First-principles data

When the (10-10) face of hafnium platinum germanide (HfPtGe) in P-62m (film 17.4 angstroms in thickness) is calculated with PET-OMat-S (machine-learned potential), the surface energy is 1.85 J/m2.
We ran DFT (r2SCAN) on silver gold aluminum oxide (AgAu3Al4O8) in Imm2 and found that its volume is 11.1 Å³/atom.
We ran r2SCAN+D3(BJ) on the (100) face of epsilon1-Cu3Ge (film 10.4 angstroms in thickness) (remark: doubtful: it includes the strain energy of another functional's geometry) and found that its surface energy is 1.54 J/m2.
When the (110) surface of TaPdZn2 in P4/mmm (8.1 Å film) is calculated with HSE12, the work function is 4.42 eV.
We ran DFT (r2SCAN) on Sc8SiAs3Te4 in R-3m and found that its lattice constant a is 7.970 Å and its lattice constant c is 20.04 Å.
We ran DFT (r2SCAN) on CdGeAsP in P1 (remark: doubtful: it includes the strain energy of another functional's geometry) and found that its energy of mixing from CdGeP2 and CdGeAs2 in the Cm structure is 4.661 meV/atom.
When intermetallic ScZr2Rh4Zn in R-3m is calculated with DFT (PBEsol), the volume is 15.9 Å³/atom.
When an As atom occupying a Se lattice site in magnesium aluminum selenide (MgAl2Se4) in P-42m (on 1 of 16 sublattice sites) is calculated with DFT (PBEsol), the substitution energy is 2.04 eV.